Simulation summary

Calculations on a (010)-oriented surface of orthorhombic Sn3PbO8 (space group Cmmm, #65) (slab thickness = 3.5 Å) with revPBE+D3(BJ) yield an E_vac − E_F of 6.36 eV.